With G₀W₀@r²SCAN, we obtain for monoclinic K2Si2O5 (#15) (gap: G0W0) a calculated minimum direct G0W0 band gap without excitonic effects of 7.67 eV. Calculations on rhombohedral Mg2ScTaO6 (#146) (gap: G0W0) with G₀W₀@r²SCAN yield a calculated minimum direct G0W0 band gap without excitonic effects of 7.18 eV. With G₀W₀@r²SCAN, we obtain for monoclinic CaSiN2 (#9) (gap: G0W0) a calculated minimum direct G0W0 band gap without excitonic effects of 6.08 eV. With G₀W₀@r²SCAN, we obtain for triclinic Ge2SiO4(BO3) (#1) (gap: G0W0) a calculated minimum direct G0W0 band gap without excitonic effects of 7.11 eV. With G₀W₀@r²SCAN, we obtain for Li3PO2S2 (Pca21) (gap: G0W0) a calculated minimum direct G0W0 band gap without excitonic effects of 6.33 eV. With G₀W₀@r²SCAN, we obtain for monoclinic VSbO4 (#9) (gap: G0W0) a calculated minimum direct G0W0 band gap without excitonic effects of 3.11 eV. With G₀W₀@r²SCAN, we obtain for Ga2SnGeO2(BO3)2 (P21/m) (gap: G0W0) a calculated minimum direct G0W0 band gap without excitonic effects of 5.17 eV.